Relaxed structures from a DFT study of interstitial H in amorphous In-Si oxide (In:Si = 5:1)

They can include metastable forms and reference structures, such as a clean host or a free molecule. Learned potentials proposed many of the starting structures, and made any amorphous part.

A periodic cell (HIn50O95Si10, charge -1), relaxed in r2SCAN:
156
Lattice="12.8257 0 0 0 12.8257 0 0 0 12.8257" pbc="T T T"
O 5.051 0.559 0.018
Si 4.191 1.886 0.146
In 9.913 5.639 0.112
O 7.985 6.455 0.186
O 12.428 3.682 0.317
O 4.61 7.768 0.272
In 6.498 4.969 0.429
In 3.348 9.601 0.392
In 12.511 7.972 0.518
In 10.34 12.351 0.558
O 10.821 1.483 0.844
O 2.722 1.65 0.802
In 6.912 11.162 0.771
O 4.909 3.091 1.033
O 0.458 6.104 1.209
O 10.476 7.654 1.175
O 2.453 11.322 1.175
O 2.953 4.963 1.415
In 8.233 8.107 1.571
O 0.591 0.482 1.856
O 7.784 4.257 1.947
Si 4.093 4.069 2.107
O 0.124 9.174 2.149
In 11.611 2.763 2.225
O 10.39 4.706 2.168
In 0.236 11.296 2.209
O 8.309 10.136 2.268
O 5.669 11.285 2.344
O 10.985 11.609 2.385
O 5.314 5.102 2.523
O 6.399 8.231 2.544
O 3.408 9.123 2.462
In 4.632 7.346 2.767
In 1.931 1.671 2.872
O 0.643 3.375 2.912
Si 8.937 4.996 2.861
In 1.346 5.297 2.969
O 8.844 6.611 3.003
In 3.7 11.256 3.013
O 3.538 3.155 3.329
In 10.854 7.382 3.302
H 6.238 1.855 3.428
O 2.745 6.792 3.485
In 1.59 8.696 3.547
In 6.694 3.525 3.692
In 9.633 10.931 3.744
O 12.783 6.824 3.829
In 6.595 9.941 3.773
O 1.589 10.914 3.837
O 10.589 2.085 3.857
O 3.402 0.314 4.008
O 8.522 4.379 4.312
O 10.33 9.065 4.381
O 4.718 10.299 4.697
O 7.769 11.401 4.681
O 1.073 1.359 4.8
O 4.982 7.201 5.021
In 4.388 1.865 5.084
O 1.6 5.019 5.218
O 10.437 6.396 5.346
O 7.453 8.379 5.267
Si 10.946 2.418 5.366
In 1.654 12.323 5.401
O 5.558 3.561 5.452
O 12.01 3.669 5.513
In 2.964 6.662 5.606
O 1.933 8.522 5.591
O 10.174 11.805 5.638
In 12.425 5.782 5.665
In 1.168 3.072 5.938
Si 6.329 7.414 5.93
O 11.6 1.12 6.146
O 9.656 2.932 6.222
In 9.513 8.357 6.159
In 9.055 5.083 6.282
O 6.964 5.949 6.282
In 4.757 11.436 6.332
O 12.772 11.466 6.309
O 5.411 0.59 6.366
Si 11.427 12.366 6.481
O 3.026 2.458 6.58
In 8.218 11.813 6.618
O 2.794 11.519 6.936
In 0.603 9.066 7.032
In 5.938 4.288 7.307
O 0.349 6.828 7.259
O 5.927 8.102 7.384
O 11.397 8.904 7.395
O 8.762 9.893 7.428
O 3.394 6.118 7.525
O 9.28 6.85 7.709
O 6.329 11.274 7.678
O 8.152 0.618 7.932
O 7.992 4.161 7.907
O 0.621 3.818 7.961
O 10.947 12.257 8.048
In 9.191 2.406 8.169
O 11.052 4.877 8.326
In 6.051 0.645 8.398
In 3.081 1.943 8.543
O 11.267 2.245 8.646
O 1.262 0.655 8.706
O 5.285 2.711 8.661
In 1.713 5.603 8.738
In 11.339 6.976 8.697
In 6.987 9.581 8.694
Si 12.034 3.688 8.81
In 4.556 7.306 8.83
O 1.6 9.62 8.815
In 10.476 10.282 8.761
In 2.267 11.642 9.01
O 4.035 0.141 9.144
O 5.801 5.546 9.077
In 7.878 6.157 9.092
O 2.811 3.833 9.55
In 12.172 0.447 9.568
O 0.286 6.722 9.814
O 5.093 9.117 9.777
O 10.476 8.475 9.929
O 8.645 10.804 9.924
O 7.509 8.006 10.129
O 12.136 11.148 10.1
O 8.632 2.315 10.191
O 3.005 6.898 10.188
O 6.494 12.82 10.321
O 12.429 3.644 10.4
In 5.034 3.918 10.418
O 8.851 5.107 10.525
In 1.393 8.339 10.455
In 8.511 0.018 10.694
O 10.572 0.513 11.021
Si 8.461 3.644 11.115
O 2.606 11.661 11.146
In 1.642 3.07 11.157
In 9.071 9.156 11.23
In 4.678 12.215 11.153
O 0.526 1.34 11.431
O 3.796 2.476 11.488
O 6.915 3.627 11.638
In 5.898 8.54 11.634
O 12.623 9.136 11.638
Si 11.969 10.608 11.621
In 11.302 2.36 11.861
O 1.499 5.017 11.899
O 4.917 5.332 11.936
O 11.742 6.074 12.083
O 10.447 10.475 12.19
O 9.577 3.597 12.317
O 5.152 10.489 12.325
In 3.154 6.319 12.377
O 1.96 8.115 12.523
Si 0.099 5.161 12.743
O 7.596 9.262 12.655
O 12.602 11.593 12.75
In 1.559 12.818 12.746
O 8.331 12.401 12.772

A periodic cell (HIn50O95Si10, charge -1), relaxed in HSE06:
156
Lattice="12.8257 0 0 0 12.8257 0 0 0 12.8257" pbc="T T T"
In 9.922 5.61 0.121
Si 4.189 1.907 0.151
O 8.005 6.416 0.206
O 4.634 7.788 0.198
O 12.391 3.717 0.32
In 6.498 4.951 0.408
In 3.396 9.584 0.402
In 12.495 7.982 0.55
In 10.359 12.353 0.584
O 2.74 1.631 0.819
In 6.947 11.13 0.776
O 10.856 1.477 0.854
O 4.896 3.113 1.042
O 0.463 6.123 1.19
O 10.483 7.638 1.216
O 2.511 11.306 1.157
O 2.949 4.99 1.424
In 8.218 8.079 1.567
O 0.641 0.441 1.867
O 7.737 4.241 1.948
Si 4.078 4.087 2.114
In 11.589 2.798 2.225
O 10.338 4.686 2.153
O 0.175 9.177 2.159
In 0.246 11.286 2.214
O 8.317 10.098 2.269
O 5.694 11.275 2.328
O 10.993 11.587 2.396
O 5.294 5.112 2.546
O 6.389 8.22 2.548
O 3.456 9.115 2.467
In 4.64 7.327 2.828
In 1.925 1.683 2.874
O 0.635 3.381 2.878
Si 8.891 4.979 2.853
In 1.327 5.307 2.959
O 8.816 6.59 3.003
In 3.729 11.283 2.993
O 3.525 3.164 3.327
In 10.815 7.348 3.328
H 6.228 1.842 3.417
O 2.725 6.807 3.497
In 1.646 8.736 3.545
In 6.662 3.509 3.695
In 9.642 10.896 3.746
O 12.728 6.756 3.812
In 6.595 9.935 3.764
O 1.625 10.928 3.822
O 10.592 2.115 3.857
O 3.413 0.323 4.002
O 8.485 4.364 4.303
O 10.31 9.036 4.397
O 4.735 10.336 4.686
O 7.79 11.365 4.672
O 1.113 1.377 4.817
O 4.958 7.195 5.044
In 4.363 1.863 5.103
O 1.592 5.018 5.214
O 7.438 8.363 5.278
Si 10.95 2.433 5.365
O 10.414 6.38 5.362
In 1.658 12.323 5.389
O 5.551 3.538 5.464
O 12.027 3.667 5.516
In 2.926 6.659 5.611
O 1.889 8.509 5.588
O 10.172 11.805 5.633
In 12.407 5.771 5.656
Si 6.318 7.397 5.937
In 1.175 3.084 5.955
O 11.585 1.128 6.134
O 9.674 2.964 6.225
In 9.499 8.351 6.177
In 9.024 5.085 6.265
O 6.943 5.928 6.269
In 4.75 11.448 6.33
O 12.771 11.493 6.265
O 5.386 0.592 6.378
Si 11.428 12.372 6.464
O 3.021 2.468 6.603
In 8.221 11.808 6.6
O 2.798 11.548 6.939
In 0.601 9.012 7.069
O 0.309 6.814 7.249
In 5.96 4.254 7.312
O 5.926 8.073 7.392
O 11.397 8.909 7.405
O 8.763 9.898 7.43
O 3.336 6.171 7.536
O 9.261 6.847 7.711
O 6.334 11.263 7.652
O 8.133 0.646 7.847
O 7.996 4.157 7.891
O 0.607 3.839 7.969
O 10.976 12.251 8.038
In 9.193 2.402 8.155
In 6.064 0.643 8.391
O 11.05 4.891 8.379
In 3.089 1.935 8.551
O 11.263 2.253 8.648
O 1.268 0.651 8.746
O 5.293 2.711 8.673
In 11.327 6.979 8.708
In 6.979 9.568 8.659
Si 12.028 3.695 8.826
In 1.699 5.602 8.753
In 4.546 7.293 8.832
O 1.591 9.629 8.829
In 10.484 10.291 8.756
In 2.282 11.65 9.014
O 4.052 0.153 9.145
O 5.794 5.538 9.061
In 7.864 6.163 9.088
O 2.799 3.816 9.544
In 12.171 0.447 9.569
O 5.101 9.105 9.746
O 0.292 6.755 9.794
O 10.476 8.49 9.925
O 8.677 10.832 9.921
O 7.518 8.03 10.106
O 12.125 11.151 10.118
O 8.613 2.306 10.167
O 3 6.894 10.188
O 6.519 12.81 10.301
O 12.435 3.628 10.408
In 5.029 3.914 10.418
O 8.81 5.098 10.51
In 1.395 8.346 10.472
In 8.52 0.018 10.73
O 10.577 0.537 11.013
Si 8.451 3.632 11.094
O 2.636 11.701 11.135
In 1.641 3.073 11.156
In 9.078 9.188 11.21
In 4.7 12.243 11.159
O 0.543 1.35 11.463
O 3.779 2.506 11.504
O 6.911 3.611 11.63
In 5.911 8.581 11.597
Si 11.972 10.608 11.636
O 12.625 9.135 11.668
In 11.32 2.354 11.873
O 1.496 5.016 11.903
O 4.911 5.312 11.94
O 11.727 6.086 12.085
O 10.453 10.483 12.207
O 9.58 3.587 12.281
O 5.191 10.513 12.309
In 3.164 6.332 12.361
O 1.991 8.133 12.51
O 7.618 9.239 12.643
Si 0.093 5.178 12.732
O 5.074 0.606 12.818
O 12.617 11.588 12.759
O 8.356 12.387 12.795
In 1.582 12.806 12.753
